α-cristobalite SiO2(101) with OSiMe3 and OH coverages of 2.4 and 2.4 nm⁻², Sn atom (in C4H12N2Sn, which has no bond to the surface; bonded to 2 N) of reacted Sn(NMe2)4 (split into C4H12N2Sn (with no bond to the surface), C2H6N (on Si) and C3H9N (with CH3 from the slab, with no bond to the surface)), 0.61 nm⁻² coverage by r2SCAN ΔSCF on r2SCAN+rVV10 geometries (remark: its lab check passed, but had no case like this; one of several forms of this termination; its calibration, in a metal, may not carry over; other products may be lower) -> Sn 3d5/2 binding energy (referenced to the vacuum level of the adsorbate-free surface, calibrated to one measured line) 490.00 eV